MoTi2Se3Te3 (No. 156) was studied in r2SCAN+rVV10, where its theoretical density equals 6.189 g/cm^3, its mean nearest-neighbour (NN) spacing equals 2.636 Å, its lattice parameter a equals 3.580 Å, its unit-cell edge length c equals 19.61 Å and its average of the 6 shortest interatomic distances from the Ti site equals 2.604 Å.